Computed values

Compound & Symmetry & Theory & Shear modulus G [GPa] & Young's modulus (Y) [GPa] \\
\hline
Ni3Ir & Pm-3m & DFT-r2SCAN & 101 & 265 \\
Cu2MgGeO4 & C2/m & DFT-r2SCAN & 65 & 171 \\